Calculations on InBNSb (P3m1) (+0.75% biaxial strain parallel to (11-20)) with PBE yield a calculated band gap of 0.00 eV.
Calculations on Ca2AuN (Fm-3m) (at 7.5 GPa) with HSE06@PBE yield a calculated band gap of 0.92 eV.